Calculated properties

crystal, symmetry, method, remark, ΔEf [eV per atom]
ordered SrHf0.5Ti0.5O3, P4/mmm, LAK, doubtful: it includes the strain energy of another functional's geometry, -3.6